| Formula | Space group | Theory | Result |
|---|---|---|---|
| ScCu3Se3 | R-3, No. 148 | r²SCAN | net magnetic moment μ 0.0 μB/atom |
| Ag (100)/Cu2HgSiTe4 (110) stack, coincidence cell 3 | - | r2SCAN+rVV10 | shortest interatomic distance across the interface 2.61 Å; dipole-induced potential shift at the interface -0.764 eV |